Simulation summary

[r²SCAN] Nb₃SnC (Cmcm): magnetic moment = 0.00 μB per atom
[the study of adsorption in HSE06+D4 (starting from r²SCAN's structures)] YCu₅Al₇ (Imm2), (001) slab: adsorption energy ΔE_Cl calculated with HSE06+D4 = -1.89 eV
[derived from HSE06, and from the study of doping limits (r²SCAN, against HSE06's band edges)] Ca3Ga2N4 (C2/c): energy difference between the n-type and p-type doping limits = 2.06 eV
[RPBE] LaNi2As2 (P4/nmm), (112) surface: RPBE E_ads(CO, molecular) = -1.35 eV
[B3LYP] Al27BiP26 (F-43m): computed E_g = 2.62 eV
[r²SCAN+U] ZrV₂O₆ (Cm), (110) slab (remark: perhaps lowered by a distortion): γ_surf = 0.84 J m⁻²
[HSE] LaSeS₅ (P1): computed lowest direct bandgap = 1.98 eV, computed band gap including spin-orbit coupling = 1.90 eV
[HSE] Ba4In6O13 (Iba2): computed lowest direct bandgap = 1.65 eV, computed band gap including spin-orbit coupling = 1.65 eV
[r²SCAN] Ni₃ZnB₂ (C2/m), (001) slab (remark: on (001), C next to Ni, O to Zn, at a higher saddle than the lowest, with the bond at 2.01 Å): r2SCAN TS energy for CO₂ dissociation relative to the gas-phase molecule and clean surface = 0.23 eV
[r²SCAN+rVV10] CdIn₄Sb₄S (Cm): formation energy = -0.28 eV/atom
[r²SCAN] CaMg3O4 (Cmmm): volumetric mass density = 3.51 g cm⁻³, energy relative to competing phases = 97 meV per atom, cohesive energy = 5.26 eV/atom
[HSE] Ga₂SiSe (Pna2₁): computed lowest direct bandgap = 1.54 eV, computed band gap including spin-orbit coupling = 1.45 eV
[r²SCAN+rVV10] Ba₇YO₈ (Fm-3m): magnetic moment = 0.00 μB per atom
[a search for surface states (r²SCAN)] ZnGeO₃ (Pnma) (remark: may differ on a face or cut of like energy): computed extent of unoccupied surface states into the band gap = 0.20 eV, computed extent of occupied surface states into the band gap = 0.00 eV, computed total extent of surface states into the band gap = 0.20 eV
[r²SCAN] 1:2 ordered perovskite Ba₃MgTa₂O₉, (10-12) slab: ionization potential (IP) = 5.69 eV
[HSE] Ba17CdCr12S36 (P1): formation energy = -1.67 eV/atom